Q: What does r2SCAN+rVV10 shifted to the HSE06 gap give for C10H20MoN2O2 (P-1)?
A: The refractive index at long wavelengths is 1.83, the electronic permittivity is 3.35, the refractive index at 589 nm is 1.91, the birefringence at long wavelengths is 0.288, the birefringence at 589 nm is 0.347 and the Abbe number is 11.

Task: estimate the r2SCAN shifted to the HSE06 gap result for TaLiO2F2 (P21/c).
Answer: refractive index at long wavelengths 1.83, electronic permittivity 3.33, refractive index at 589 nm 1.86, birefringence at long wavelengths 0.145, birefringence at 589 nm 0.161 and Abbe number 37

Task: estimate the r2SCAN shifted to the HSE06 gap result for GaTlO2 (Ima2).
Answer: refractive index at long wavelengths 2.24, electronic permittivity 5.03, refractive index at 589 nm 2.36, birefringence at long wavelengths 0.152, birefringence at 589 nm 0.200 and Abbe number 13

Q: What does r2SCAN+rVV10 shifted to the HSE06 gap give for GaPb2LiCl6 (R3)?
A: The refractive index at long wavelengths is 2.02, the electronic permittivity is 4.08, the refractive index at 589 nm is 2.10, the birefringence at long wavelengths is 0.022, the birefringence at 589 nm is 0.022 and the Abbe number is 18.